## gas-phase release of a singly charged chlorine cation from RuCl(CO)⁺ to form Ru(CO)
ωB97M-V//ωB97X-D3(BJ) results
remark: not checked against measurements
dissociation energy at 0 K: 8.11 eV

## low-density amorphous InGaZnO4 (5.24 g/cm³), 16 O atoms (those within 4 Å of the defect) at an O vacancy holding one H (charge -1; as H on metal; the missing O was bonded to 1 Ga and 2 Zn; nearest metals Zn at 1.3 Å, Zn at 1.6 Å, Ga at 1.7 Å, In at 3.1 Å and Zn at 3.5 Å)
r²SCAN results
remark: not checked against measurements; a learned potential made the glass; metals trap two of the electrons, and in HSE06 such forms are almost never as stable as charge +1; without the cell's charged background, about 0.2 eV higher per unit of positive charge
average defect-induced change in the initial-state O 1s binding energy of the same atoms: -0.08 eV

## amorphous Al2O3 bearing 7.2 OH groups per square nanometer, F atom (bonded to 2 Al of the surface) of reacted XeF2 (split into Xe (with no bond to the surface) and 2 × F (on Al)), coverage 0.90 per nm²
PBEsol ΔSCF on r2SCAN+rVV10 geometries results
remark: its lab check passed, but had no case like this; one small patch, and a learned potential made the glass; the surface is metastable, as it has a lower form; other products may be lower
F 1s XPS binding energy referred to the vacuum level of the surface before adsorption and calibrated to a single measured peak: 689.98 eV

## isolated slab with 8 metal-atom layers built from bulk ferroelectric Pca21 HfO2 in the (101) orientation, polar axis c, at +1.5% biaxial strain, with 1 × (OH⁻ added on the positive face and H⁺ added on the negative face) per 37 Å² cell
one-shot HSE06 on r2SCAN+rVV10 orbitals and geometries results
remark: not checked against measurements; sensitive to the arrangement of H; the k-mesh can miss a band edge
ionisation potential at the positive polar surface: 7.69 eV
ionization potential of the negatively polarized surface: 6.05 eV
depth of the conduction band minimum below the vacuum level of the positive polar face: 3.04 eV
electron affinity χ of the negatively poled surface: 1.40 eV
calculated VBM–CBM gap (counting any surface states): 4.65 eV

## (001)-oriented SrIrO3/P4mm-PbZr0.5Ti0.5O3/SrIrO3 heterostructure with SrO-terminated electrodes under short-circuit boundary conditions, 17 cation planes thick, ending in (Zr,Ti)O2, ordered alloy, cubic perovskite SrIrO3 strained to fit the film, abrupt single-domain model
r2SCAN+rVV10 results
remark: not checked against measurements; sensitive to spin; a band edge is near the Fermi level in r2SCAN+rVV10, so carriers may spill into the film
out-of-plane E-field in the film (negative if depolarizing): -6.5 MV/cm

## Mo(110) (clean surface), triethylaluminium adsorbed, 1.12 nm² cell, gas at 10 Pa
transition-state theory on rev-vdW-DF2//r2SCAN+rVV10 results
remark: this method missed its lab check on desorption
log10 of the equilibrium site occupancy (fraction of sites) by the intact molecule at 250 °C, neglecting reactions: 0.0

## cubic yttrium oxide (Ia-3), Se dopant on an O site
r2SCAN with HSE06 band edges results
remark: a further charge may be stable; the carriers may be the host's own; a charge may not be stable
highest stable charge q: 6 e

## decomposition of surface-bound CHCHCHCCH to surface-bound CHCHCH and CHC on silicon-terminated NiSi2(111)
r2SCAN+rVV10//rev-vdW-DF2 results
remark: not checked against measurements
reaction energy relative to isolated adsorbed species, without coadsorbate interactions: 0.73 eV

## one Co atom on a free-standing InSe monolayer missing one Se atom from its upper face, where it lands from above
r2SCAN+rVV10 results
remark: this method missed its lab check
height above the mid-plane of the sheet: 2.63 Å

## gaseous Mg(iPr)Cl⁺, doublet, cation of: chloro(isopropyl)magnesium
ωB97X-D3(BJ) results
Hirshfeld charge on Mg: 0.79 e
net Hirshfeld charge on the isopropyl fragment: 0.50 e
Hirshfeld charge on Cl: -0.28 e
spin population (Hirshfeld) of the magnesium atom: 0.11
Hirshfeld spin population on the isopropyl ligand: 0.88
spin population (Hirshfeld) of the chlorine atom: 0.01

## methylated a-SiO2 (SiOCH model) with 2.8 Si-CH3 and 1.4 OH per nm², reaction Ru(acac)2(CO)2 → Ru(acac)2(CO)* + CO (Ru(acac)2(CO)2 = bis(acetylacetonato)dicarbonylruthenium) at a full inhibitor layer of (dimethylamino)trimethylsilane (bound by SiMe3(NMe2) + H* → SiC3H9* + C2H7N; 0.7 per nm²), 1.45 nm² cell
HSE06-D3(BJ)//r2SCAN+rVV10 results
remark: not checked against measurements; one patch of a glass that a learned potential made; the slab may have a lower form
apparent activation energy relative to the separated reactants: 0.91 eV
activation barrier from the adsorbed state: 2.00 eV
shift of the transition-state energy by the inhibitor, inhibited less uninhibited surface, each at its best site: 0.41 eV
ΔE_rxn (separated reactants → adsorbed products): 0.91 eV
reaction energy including product desorption, relative to the separated reactants: 1.17 eV

## H/Si(110) at a coverage of one H on every top-layer Si atom, etch step (*Si)(*SiH)2SiH + CF2(g) → (*SiH)2SiH-CF2-*Si (CF2 inserting into the Si-Si back bond), 1.25 nm² cell
transition-state theory on rev-vdW-DF2//r2SCAN+rVV10 results
remark: r2SCAN+rVV10 missed its lab check on barriers
log10 of the rate of passage through the TS in s⁻¹ per free site from the gas-phase reactant at 1 Torr and 25 °C: -20.0
log10 of the rate of passage through the TS in s⁻¹ per free site from the gas-phase reactant at 1 Torr and 250 °C: -10.9
log10 of the rate of passage through the TS in s⁻¹ per free site from the gas-phase reactant at 1 Torr and 600 °C: -5.9
common logarithm of the rate coefficient in s⁻¹ for crossing the barrier from the adsorbed state at 25 °C: -12.2

## a-Si3N4 with 4.3 NH2/nm² and 4.3 NH/nm², reaction N-H* + AlMe3 → N-AlMe2* + CH4 (AlMe3 = trimethylaluminium), 1.16 nm² cell, gas at 10 Pa
transition-state theory on ωB97M-V//r2SCAN+rVV10 results
remark: not checked against measurements; its edge-sharing tetrahedra may be unusually reactive; one patch of a glass that a learned potential made; the slab has a lower form
kB T² d ln k_des/dT for the gaseous product at 250 °C: 0.09 eV
log10(k_des/s⁻¹) of the gaseous product at 250 °C: 12.6

## bare Rh(111) slab, surface Rh atom (bonded to H and 9 Rh, and to Si of the adsorbate; 0.1 Å above the adsorbate-free surface's top heavy atom; one of 2 alike) beside reacted SiH3 (split into SiH (on Rh) and 2 × H (on Rh)), coverage 1.01 per nm²
PBEsol ΔSCF on r2SCAN+rVV10 geometries results
remark: its lab check passed, but had no case like this; other products may be lower
Rh 3d5/2 core-level binding energy relative to EF (calibrated against one experimental peak): 306.98 eV
ΔBE(Rh 3d5/2) vs. the substrate peak: -0.24 eV

## gaseous AlCl3(PMe3), name: trichloro(trimethylphosphine)aluminium
ωB97M-V without VV10//ωB97X-D3(BJ) results
remark: not checked against measurements
α_iso (static, electronic): 18.9 Å3

## NiAl (Pm-3m), Mg on Al's site
PBEsol on r2SCAN geometries results
remark: not checked against measurements
solution energy of Mg relative to bulk Mg and bulk Al: 1.01 eV

## a vacancy of Pb at the head-to-tail 90° domain wall on (101) in tetragonal PbTiO3, charge -2, defect at (0, 0, 0) of the non-polar parent's cell, one defect per 89 Å² of wall
HSE06 on r2SCAN+rVV10 geometries results
remark: not checked against measurements; the periodic cell distorts the wall's potential step; uncorrected for its images' field, which can attract the wall
defect binding energy at the domain wall, where positive values favor binding: 0.082 eV
magnitude of the defect energy difference between the two domains: 0.001 eV

## B19 CdAu (Pmma), (001) top surface, current along [010], single crystal with fully diffuse surfaces
r2SCAN + a Boltzmann size-effect model results
remark: not checked against measurements; its bulk resistivity comes from a calculation that missed its lab check
resistivity at 295 K for a film thickness of 5 nm: 14.7 μΩ·cm
resistivity at 295 K for a film thickness of 10 nm: 11.9 μΩ·cm
resistivity at 295 K for a film thickness of 20 nm: 10.1 μΩ·cm

## a parallel bilayer of SnSe2 on GaSe midway between AbbA BcA and AbbA CaB stacking, sites lettered from the bottom, anions in capitals, strained to a common lattice
optB86b-vdW results
remark: not checked against measurements; sensitive to the choice of valence shells
total-energy difference E_tot − E_tot(AbbA BcA): 17.91 meV per unit cell
d_int (distance between the layers' facing atomic planes): 3.250 Å

## pre-reactive complex in the gas-phase reaction of Al(CH3)3 with (CH3)3CNH2 forming Al((CH3)3CNH)(CH3)2 and CH4, singlet
PBE0-D3(BJ)//ωB97X-D3(BJ) results
remark: not checked against measurements
enthalpy minus the summed enthalpies of the isolated reactants, all at 298 K: -110.3 kJ/mol

## aqueous-phase reaction of OH⁻ with Si(OH)F2-SiH3 (Si cluster model) that breaks the Si-Si bond, 3 further explicit waters, etchant at 1 mol/L, associative path
PBE0-D3(BJ)/SMD//B3LYP-D4 results
remark: this method missed its lab check
ΔGRC relative to isolated reactants (T = 25 °C): -30.9 kJ/mol
Gibbs energy change at 25 °C on going from the separated reactants to transition state 1 (Si-O formation accompanied by 2 H transfers): 19.2 kJ/mol
ΔG(INT) vs. separated reactants (adduct, 25 °C): -43.9 kJ/mol
free-energy change at 25 °C on going from the separated reactants to the second transition state (in which Si–Si breaks and H is transferred): 3.8 kJ/mol
ΔG(separated reactants → product complex) at 25 °C: -139.2 kJ/mol

## gaseous PtCl2(PMe3)2
PBE0-D3(BJ) results
molecular dipole moment: 0.01 D
orbital energy of the HOMO: -6.09 eV
calculated energy difference between the LUMO and the HOMO: 5.33 eV
zero-point vibrational energy: 611.0 kJ/mol
standard entropy S° at 298 K: 583 J/(mol K)
harmonic IR peak position of the most intense band: 967 cm-1

## a 5-atom Ni cluster on a free monolayer of MoS2, with one top S in 16 missing, lowest form found, unreacted with the surface
rev-vdW-DF2 results
remark: the same calculation in r2SCAN+rVV10 missed its lab check; rests on an intact structure that is metastable against reacting with the surface; the program warned about an electronic state
mean adsorption energy per atom relative to free atoms (positive = exothermic): 3.79 eV

## gaseous SiH(NMe2), name: (dimethylamido)hydridosilicon
binary-encounter-Bethe (BEB) theory on Hartree-Fock orbitals with an ωB97M-V threshold results
remark: not checked against measurements
Maxwellian-averaged ionization rate coefficient at an electron temperature of 2 eV: 6.1e-16 m³/s
Maxwellian-averaged ionization rate coefficient at an electron temperature of 3 eV: 3.8e-15 m³/s
Maxwellian-averaged ionization rate coefficient at an electron temperature of 5 eV: 2e-14 m³/s
Maxwellian-averaged ionization rate coefficient at an electron temperature of 10 eV: 9e-14 m³/s

## amorphous multicomponent oxide with In, Ga and Zn cations in a mole ratio of 1:2:1, O atom (neighbours Ga at 1.89 Å (which has 5 O), Ga at 1.98 Å (5 O), In at 2.16 Å (5 O); 2.41 Å from the defect) at interstitial H (charge 0; as H on metal; nearest metals Ga at 1.7 Å, Ga at 2.7 Å, In at 2.9 Å, Ga at 3.0 Å and Ga at 3.1 Å)
r²SCAN results
remark: a learned potential made the glass; this form is never the stable one in HSE06
isotropic component of the ¹⁷O hyperfine tensor: -20.0 MHz
¹⁷O hyperfine principal value (smallest in magnitude): -6.3 MHz
¹⁷O hyperfine principal value (intermediate in magnitude): -6.5 MHz
¹⁷O hyperfine principal value (largest in magnitude): -47.3 MHz

## the gas-phase dissociative electron attachment e⁻ + RuHCl2 → RuCl2⁻ + H
CCSD(T)//ωB97X-D3(BJ) results
remark: not checked against measurements
0 K thermochemical threshold energy: -0.36 eV

## amorphous indium-gallium oxide (1:1 In:Ga), In atom (bonded to 6 O; 3.61 Å from the defect) at interstitial H (charge -1; as H on metal; nearest metals In at 1.9 Å, In at 2.3 Å, In at 2.7 Å, In at 3.2 Å and Ga at 3.4 Å)
LAK on r2SCAN geometries results
remark: such values missed their lab check, which had only other elements; a learned potential made the glass; usually not the lowest form at this charge
¹¹⁵In nuclear quadrupole coupling constant (C_Q): 168 MHz

## cubic cadmium telluride (F-43m), ISF lying in the (111) plane
LDA on r2SCAN geometries results
−eΔφ across the fault, going toward the cation face (φ = electrostatic potential): 0.003 eV

## the gas-phase dissociative electron attachment e⁻ + PH2(SMe) → PH2⁻ + SMe
PBE0-D3(BJ)//ωB97X-D3(BJ) results
remark: not checked against measurements
0 K thermochemical threshold energy: 1.55 eV

## monoclinic zirconia (P2_1/c), Li dopant on a Zr site, net spin 0 μB at charge -1 and 1 μB at charge -2
HISS results
remark: one charge is never the lowest (negative U); one vibration describes it poorly; from an extrapolated curve; such barriers missed their lab check, and real ones can be far lower
classical electron trapping barrier from configuration-coordinate potential energy curves, defect charge -1 before capture: 0.12 eV
activation barrier for capture of an electron at charge -1, Marcus model: 0.03 eV

## HfP2 (Pnma)
optB88-vdW//rev-vdW-DF2 results
remark: not checked against measurements
heat of formation at 298 K from solid hafnium and black phosphorus, with harmonic phonons: -0.943 eV per atom

## cubic platinum (Fm-3m), monovacancy, in the lowest form on its migration path
RPBE results
remark: the same calculation in PBEsol missed its lab check
isotropic elastic dipole (positive for lattice expansion): -9.9 eV